[r2SCAN+U] Ba₂AlV₂F₁₁ [P3₂]: linear pressure coefficient of Eg = 23.1 meV/GPa, calculated V(dE_g/dV) = -1.25 eV, calculated V(∂Eg^dir/∂V) = -2.41 eV, d(log moment)/d(log volume) = 0.08, bulk modulus of elasticity = 53.9 GPa
[r2SCAN] Na₆ZnS₄ [P6₃mc]: linear pressure coefficient of Eg = 59.1 meV/GPa, calculated V(dE_g/dV) = -2.02 eV, calculated V(∂Eg^dir/∂V) = -2.02 eV, bulk modulus of elasticity = 34.1 GPa
[r2SCAN+rVV10] RbFe₂Te₃ [Cmcm]: linear pressure coefficient of Eg = -73.5 meV/GPa, calculated V(dE_g/dV) = 1.43 eV, calculated V(∂Eg^dir/∂V) = 1.22 eV, d(log moment)/d(log volume) = 0.22, bulk modulus of elasticity = 19.4 GPa
[r2SCAN+rVV10] C28H34CdN6O10 [P-1]: linear pressure coefficient of Eg = -71.2 meV/GPa, calculated V(dE_g/dV) = 1.27 eV, calculated V(∂Eg^dir/∂V) = 1.25 eV, bulk modulus of elasticity = 17.8 GPa
[r2SCAN] DyMoO4Cl [C2/m] (remark: 4f levels left out): linear pressure coefficient of Eg = 4.1 meV/GPa, calculated V(dE_g/dV) = -0.33 eV, calculated V(∂Eg^dir/∂V) = -0.99 eV, bulk modulus of elasticity = 80.5 GPa
[r2SCAN] YSi₃N₅ [P2₁2₁2₁]: linear pressure coefficient of Eg = 18.4 meV/GPa, calculated V(dE_g/dV) = -3.08 eV, calculated V(∂Eg^dir/∂V) = -3.10 eV, bulk modulus of elasticity = 168 GPa
[r2SCAN] Ba₅Re₃O₁₅F [P6₃cm]: linear pressure coefficient of Eg = 12.4 meV/GPa, calculated V(dE_g/dV) = -0.76 eV, calculated V(∂Eg^dir/∂V) = -0.76 eV, bulk modulus of elasticity = 61.1 GPa
[r2SCAN] Sr₃Cu₂Sc₂O₅S₂ [I4/mmm]: linear pressure coefficient of Eg = 76.3 meV/GPa, calculated V(dE_g/dV) = -7.29 eV, calculated V(∂Eg^dir/∂V) = -7.29 eV, bulk modulus of elasticity = 95.6 GPa
[r2SCAN] CsAgSiF₆ [P312]: linear pressure coefficient of Eg = 11.0 meV/GPa, calculated V(dE_g/dV) = -0.25 eV, calculated V(∂Eg^dir/∂V) = -0.25 eV, bulk modulus of elasticity = 22.8 GPa
[r2SCAN] pyrochlore Cd₂Sb₂O₇: linear pressure coefficient of Eg = 43.4 meV/GPa, calculated V(dE_g/dV) = -7.74 eV, calculated V(∂Eg^dir/∂V) = -7.49 eV, bulk modulus of elasticity = 178 GPa
[r2SCAN+rVV10] La₃NTe₃ [C2/m]: linear pressure coefficient of Eg = -67.1 meV/GPa, calculated V(dE_g/dV) = 3.30 eV, calculated V(∂Eg^dir/∂V) = 2.13 eV, bulk modulus of elasticity = 49.2 GPa
[r2SCAN+rVV10] Sr3Ge2P4 [P21/c]: linear pressure coefficient of Eg = -35.3 meV/GPa, calculated V(dE_g/dV) = 1.92 eV, calculated V(∂Eg^dir/∂V) = 1.85 eV, bulk modulus of elasticity = 54.5 GPa